monoclinic HfO2 in P21/c, Ba on Hf's site next to Ta on Hf's site, in its lowest form at each charge by r2SCAN meta-GGA (remark: the supercell may bias an open shell's anisotropy; not checked against measurements) → minimum principal component of the elastic dipole tensor, charge state -2, Fermi level at the valence band maximum (positive for expansion) 14.6 eV, middle of the three eigenvalues of the elastic dipole P, charge state q = -2, Fermi level pinned at the VBM, P > 0 for expansion 23.5 eV, maximum eigenvalue of the elastic dipole tensor P_ij for q = -2 and E_F = E_VBM (positive = expansive) 34.6 eV
diamond cubic Si in Fd-3m, vacancy of Si next to interstitial Li, in its lowest form at each charge by DD-r²SCAN (remark: the spin is unsure) → minimum principal component of the elastic dipole tensor, charge state +1, Fermi level at the valence band maximum (positive for expansion) -2.7 eV, middle of the three eigenvalues of the elastic dipole P, charge state q = +1, Fermi level pinned at the VBM, P > 0 for expansion 7.2 eV, maximum eigenvalue of the elastic dipole tensor P_ij for q = +1 and E_F = E_VBM (positive = expansive) 7.2 eV
wurtzite GaN in P63mc, Cd on Ga's site next to interstitial F, in its lowest form at each charge by HSE06 hybrid DFT (remark: the pair may not be bound; not checked against measurements) → minimum principal component of the elastic dipole tensor, charge state -2, Fermi level at the valence band maximum (positive for expansion) 19.6 eV, middle of the three eigenvalues of the elastic dipole P, charge state q = -2, Fermi level pinned at the VBM, P > 0 for expansion 20.8 eV, maximum eigenvalue of the elastic dipole tensor P_ij for q = -2 and E_F = E_VBM (positive = expansive) 23.2 eV
wurtzite aluminum nitride, Hf–Ca defect pair (Hf_Al–Ca_Al), most favourable atomic arrangement for each defect charge by r2SCAN meta-GGA (remark: not checked against measurements) → lowest eigenvalue of the elastic dipole tensor in charge state 0 (positive for lattice expansion) 19.1 eV, P_2 (q = 0), elastic dipole tensor eigenvalue with P_1 ≤ P_2 ≤ P_3 (positive for expansion) 30.2 eV, highest principal component of the elastic dipole tensor, P_max (charge state 0, positive for expansion of the host) 30.2 eV
4H-silicon carbide, Cl–As defect pair (Cl_C–As_Si), most favourable atomic arrangement for each defect charge by HSE06 hybrid DFT (remark: not checked against measurements) → minimum principal component of the elastic dipole tensor, charge state +2, Fermi level at the valence band maximum (positive for expansion) 14.6 eV, middle of the three eigenvalues of the elastic dipole P, charge state q = +2, Fermi level pinned at the VBM, P > 0 for expansion 23.2 eV, maximum eigenvalue of the elastic dipole tensor P_ij for q = +2 and E_F = E_VBM (positive = expansive) 26.5 eV
α-alumina, La on the Al site (La_Al), most favourable atomic arrangement for each defect charge by DD-r²SCAN (remark: the supercell may bias an open shell's anisotropy; not checked against measurements) → minimum principal component of the elastic dipole tensor, charge state +1, Fermi level at the valence band maximum (positive for expansion) 29.8 eV, middle of the three eigenvalues of the elastic dipole P, charge state q = +1, Fermi level pinned at the VBM, P > 0 for expansion 30.9 eV, maximum eigenvalue of the elastic dipole tensor P_ij for q = +1 and E_F = E_VBM (positive = expansive) 37.1 eV